RuBe₂ [#194] / r²SCAN / volume per atom 9 Å3/atom
AlNiMoTi [#216] / r²SCAN / frequency of the lowest Γ-point optical mode (negative values denote imaginary frequencies) 186.2 cm⁻¹
AlGaAsSb [#26], ε_biax = +0.5% in the (100) plane / PBEsol (remark: without LO-TO splitting) / ω_max(Γ) 344 cm⁻¹
NbTaY₂O₈ [#3] / SevenNet-0+D3(BJ) (machine-learned potential) / bulk modulus K 143 GPa
NiYGe [#129] / PBEsol+DMFT / maximum long-time d-shell magnetic moment in the paramagnetic phase 0.125 μ_B / maximum instantaneous local moment of a d shell 1.001 μ_B / quasiparticle mass enhancement factor m*/m_b 1.221
scandium niobate (ScNbO₄) [#30] / SevenNet-0 (machine-learned potential) / volume per atom 12 Å3/atom
MgLa2InN [P4/mmm] / PBEsol / average DOS within approximately ±0.2 eV of the Fermi level 0.368 states/eV per atom / Voigt–Reuss–Hill shear modulus 44.78 GPa / E_VRH 111.4 GPa / C11 154.4 GPa / C12 25.19 GPa / C13 52.31 GPa
Ga₂NiRhLa [#119] / rSCAN / volume per atom 18 Å3/atom
ordered Cd₀.₇₅Zn₀.₂₅S [#38] / PBEsol / calculated E_gap 1.1 eV
InHg₂CuTeS₃ [#1] / PBEsol / bulk modulus K 60 GPa
AlPS₂Se₂ [#1] / RPA@r²SCAN / formation energy per atom -0.6 eV atom⁻¹
Mg3Zn3GeO8 [C2/m] / HSE06 / formation energy per atom -2.1 eV atom⁻¹
CuAu-ordered CuInS2 [P-4m2] / WC / frequency of the lowest Γ-point optical mode (negative values denote imaginary frequencies) 64.66 cm⁻¹
AsTeS [#12] / TPSSh / calculated E_gap 0.8 eV
Zn₂AuAgZr₂ [#187], pressure: 5 GPa / HSE06 / average DOS within approximately ±0.2 eV of the Fermi level 0.517 states/eV per atom
Al₂Nb₃ZrC₂ [#156] / PBEsol (remark: without LO-TO splitting) / ω_max(Γ) 642 cm⁻¹